Simulation summary

| crystal | space group | case | theory | remark | E(q = +1, Req of q = 0) − E(q = +1, Req of q = +1) [eV] |
|---|---|---|---|---|---|
| diamond cubic Si | Fd-3m | Cl–Sn complex (Cl_i–Sn_Si), net spin 0 μB at charge +1 and 1 μB at charge 0 | HISS | the pair isn't bound at some charges; such values missed their lab check | 0.25 |